At the LAK level, ZnRuGa (Pmmm) shows a calculated bandgap of 0.0 eV.

According to DFT-r2SCAN, RhPt₂NiAl₄ (Cmmm) has a V/N of 13 Å³/atom.

At the LDA+U level, NiSnO3 (R-3) shows a max. atomic spin moment ms of 1.774 μB.

According to DFT-HSE06, NbV2 (Fd-3m) has an electronic density of states near the Fermi level (within about 0.4 eV) of 1.059 states/eV per atom.